Task: estimate the DFT (PBEsol) result for the (11-20) surface of InAlAsSb (R3m) (4.3 Å film).
Answer: ionization potential 5.17 eV

Task: estimate the N12-SX result for a Ti$_{2}$N$_{2}$O(010) slab (Cmc2$_{1}$) (film thickness 6.0 Å).
Answer: computed smallest direct gap 3.377 eV